Computed values

We ran r2SCAN on CrSiAsO in Pmc21 and found that its phonon band center is 301 cm-1, its equivalent Debye temperature for the first phonon frequency moment is 577 K, its largest phonon band gap is 327 cm-1, its zero-point energy is 55.9 meV/atom and its specific heat capacity at constant volume c_V (T = 298 K) is 0.479 kJ/(kg K).
When LiBa4Sb3O12 in Im-3m is calculated with r2SCAN, the first moment of the normalized lithium partial phonon density of states is 220 cm-1, the first moment of the normalized barium partial phonon density of states is 107 cm-1, the first moment of the normalized antimony partial phonon density of states is 234 cm-1 and the first moment of the normalized oxygen partial phonon density of states is 388 cm-1.
We ran r2SCAN on Pt3PdAg2S8 in P2/m and found that its first moment of the normalized silver partial phonon density of states is 83 cm-1, its first moment of the normalized palladium partial phonon density of states is 190 cm-1, its first moment of the normalized platinum partial phonon density of states is 140 cm-1 and its first moment of the normalized sulfur partial phonon density of states is 291 cm-1.
When Zn4Ta2O9 in P-3c1 is calculated with r2SCAN, the first moment of the normalized zinc partial phonon density of states is 167 cm-1, the first moment of the normalized tantalum partial phonon density of states is 178 cm-1 and the first moment of the normalized oxygen partial phonon density of states is 442 cm-1.
We ran r2SCAN on LaPdTl in P-62m and found that its first moment of the normalized lanthanum partial phonon density of states is 91 cm-1, its first moment of the normalized palladium partial phonon density of states is 89 cm-1 and its first moment of the normalized thallium partial phonon density of states is 74 cm-1.
We ran r2SCAN on Bi2PtRuZr2 in I-42d and found that its first moment of the normalized zirconium partial phonon density of states is 169 cm-1, its first moment of the normalized ruthenium partial phonon density of states is 173 cm-1, its first moment of the normalized platinum partial phonon density of states is 113 cm-1 and its first moment of the normalized bismuth partial phonon density of states is 111 cm-1.
When Al3Co3Si in R-3m is calculated with r2SCAN, the first moment of the normalized cobalt partial phonon density of states is 216 cm-1, the first moment of the normalized aluminum partial phonon density of states is 306 cm-1 and the first moment of the normalized silicon partial phonon density of states is 270 cm-1.
When MgTiRhGa in F-43m is calculated with r2SCAN, the first moment of the normalized magnesium partial phonon density of states is 286 cm-1, the first moment of the normalized titanium partial phonon density of states is 235 cm-1, the first moment of the normalized rhodium partial phonon density of states is 141 cm-1 and the first moment of the normalized gallium partial phonon density of states is 165 cm-1.
We ran r2SCAN+rVV10 on CuLaBaSe2S in Cmcm and found that its first moment of the normalized barium partial phonon density of states is 84 cm-1, its first moment of the normalized lanthanum partial phonon density of states is 118 cm-1, its first moment of the normalized copper partial phonon density of states is 100 cm-1, its first moment of the normalized selenium partial phonon density of states is 133 cm-1 and its first moment of the normalized sulfur partial phonon density of states is 220 cm-1.
When CuTh2P3O12 in C2/c is calculated with r2SCAN, the first moment of the normalized copper partial phonon density of states is 156 cm-1, the first moment of the normalized thorium partial phonon density of states is 124 cm-1, the first moment of the normalized phosphorus partial phonon density of states is 649 cm-1 and the first moment of the normalized oxygen partial phonon density of states is 492 cm-1.
When ScCr6Ge6 in Amm2 is calculated with r2SCAN, the first moment of the normalized scandium partial phonon density of states is 173 cm-1, the first moment of the normalized chromium partial phonon density of states is 217 cm-1 and the first moment of the normalized germanium partial phonon density of states is 162 cm-1.
When Sr3Cu2Fe2O5S2 in I4/mmm is calculated with r2SCAN, the first moment of the normalized strontium partial phonon density of states is 130 cm-1, the first moment of the normalized copper partial phonon density of states is 92 cm-1, the first moment of the normalized iron partial phonon density of states is 261 cm-1, the first moment of the normalized oxygen partial phonon density of states is 375 cm-1 and the first moment of the normalized sulfur partial phonon density of states is 226 cm-1.
We ran r2SCAN+rVV10 on IrRbCs2Cl6 in Fm-3m and found that its first moment of the normalized cesium partial phonon density of states is 42 cm-1, its first moment of the normalized rubidium partial phonon density of states is 102 cm-1, its first moment of the normalized iridium partial phonon density of states is 148 cm-1 and its first moment of the normalized chlorine partial phonon density of states is 173 cm-1.
When Co2Ba2ClF7 in P21/m is calculated with r2SCAN+U, the first moment of the normalized barium partial phonon density of states is 96 cm-1, the first moment of the normalized cobalt partial phonon density of states is 216 cm-1, the first moment of the normalized chlorine partial phonon density of states is 161 cm-1 and the first moment of the normalized fluorine partial phonon density of states is 256 cm-1.
When NiSbSe in P213 is calculated with r2SCAN, the first moment of the normalized nickel partial phonon density of states is 181 cm-1, the first moment of the normalized antimony partial phonon density of states is 127 cm-1 and the first moment of the normalized selenium partial phonon density of states is 152 cm-1.
When ScAlIrO6 in P-31c is calculated with r2SCAN, the first moment of the normalized scandium partial phonon density of states is 236 cm-1, the first moment of the normalized aluminum partial phonon density of states is 400 cm-1, the first moment of the normalized iridium partial phonon density of states is 208 cm-1 and the first moment of the normalized oxygen partial phonon density of states is 479 cm-1.